Computed values

Calculations on Mg4AgIn7 (C2/m) with r2SCAN+rVV10 (remark: 71% if the elements aren't told apart) yield a percentage of total facet area from the dominant form in the equilibrium morphology of 39 %.
Calculations on Sc2MgCu3 (P4/mmm) with DFT (r2SCAN) (remark: 65% if the elements aren't told apart) yield a percentage of total facet area from the dominant form in the equilibrium morphology of 36 %.
Calculations on Sc4GeS3 (I4/mmm) with r2SCAN+rVV10 (remark: 99% if the elements aren't told apart) yield a percentage of total facet area from the dominant form in the equilibrium morphology of 67 %.
With DFT (r2SCAN), we obtain for FeCo4Ga (P3m1) (remark: 70% if the elements aren't told apart) a percentage of total facet area from the dominant form in the equilibrium morphology of 38 %.
With DFT (r2SCAN), we obtain for YHf5N6 (C2/m) (remark: 100% if the elements aren't told apart) a percentage of total facet area from the dominant form in the equilibrium morphology of 66 %.
Calculations on Y5InSe4 (I4/m) with r2SCAN+rVV10 (remark: 90% if the elements aren't told apart) yield a percentage of total facet area from the dominant form in the equilibrium morphology of 57 %.
With r2SCAN+rVV10, we obtain for Hf2Zr2O (P4/mmm) (remark: 47% if the elements aren't told apart) a percentage of total facet area from the dominant form in the equilibrium morphology of 30 %.
With r2SCAN+rVV10, we obtain for MgV2Ru3 (P-3m1) (remark: 39% if the elements aren't told apart) a percentage of total facet area from the dominant form in the equilibrium morphology of 24 %.
With r2SCAN+rVV10, we obtain for HgIn4Te3 (P2/c) (remark: 66% if the elements aren't told apart) a percentage of total facet area from the dominant form in the equilibrium morphology of 43 %.
Calculations on Mn5Fe (C2/m) with DFT (r2SCAN) (remark: 39% if the elements aren't told apart) yield a percentage of total facet area from the dominant form in the equilibrium morphology of 21 %.
Calculations on Sc3Bi2Te (Cmcm) with r2SCAN+rVV10 (remark: 51% if the elements aren't told apart) yield a percentage of total facet area from the dominant form in the equilibrium morphology of 34 %.
Calculations on Y4ThN5 (I4/m) with DFT (r2SCAN) (remark: 100% if the elements aren't told apart) yield a percentage of total facet area from the dominant form in the equilibrium morphology of 67 %.
With r2SCAN+rVV10, we obtain for Li9AgCd2 (P-1) (remark: 17% if the elements aren't told apart) a percentage of total facet area from the dominant form in the equilibrium morphology of 12 %.
Calculations on Li2Ag5Cd5 (P3m1) with r2SCAN+rVV10 (remark: 49% if the elements aren't told apart) yield a percentage of total facet area from the dominant form in the equilibrium morphology of 27 %.
With DFT (r2SCAN), we obtain for Ta3Nb5 (P4/mmm) (remark: 53% if the elements aren't told apart) a percentage of total facet area from the dominant form in the equilibrium morphology of 34 %.
Calculations on Fe7Ga (I4/mmm) with DFT (r2SCAN) (remark: 27% if the elements aren't told apart) yield a percentage of total facet area from the dominant form in the equilibrium morphology of 16 %.